According to HSE, a neutral Al vacancy (next to 4 Al, 2 B and 8 Ru) in Ru4Al3B2 in P4/mmm (36-atom cell, from the pure elements) (remark: doubtful: it includes the strain energy of another functional's geometry) has a formation energy of 3.66 eV.

At the SCAN+rVV10 level, neutral antisite calcium on the magnesium sublattice (Ca_Mg) in Rb2CaMgBi2 in P-4m2 (24-atom supercell, referenced to the pure elements) (remark: doubtful: it includes the strain energy of another functional's geometry) shows a formation energy of -0.64 eV.